[DFT-r2SCAN] cubic Mg3Ni20Si6 [No. 225]: bulk modulus B = 171 GPa
[DFT-r2SCAN] Pa2SnO6 [P-1]: bulk modulus B = 117 GPa